DFT results

Q: What does r²SCAN give for Ti2PdAl3 [R-3m]?
A: The density is 4.972 g/cm³, the mean distance to the nearest neighbour is 2.649 Å, the lattice constant a is 5.203 Å, the lattice constant c is 12.10 Å and the mean distance from the Ti site to its 16 nearest neighbours is 3.033 Å.

Q: What does r²SCAN give for the Ta-Ni compound Ta5Ni [C2/m, No. 12]?
A: The density is 15.82 g/cm³, the mean distance to the nearest neighbour is 2.761 Å, the lattice constant a is 10.27 Å, the lattice constant b is 3.312 Å, the lattice constant c is 6.263 Å and the β of the conventional cell is 108.3 °.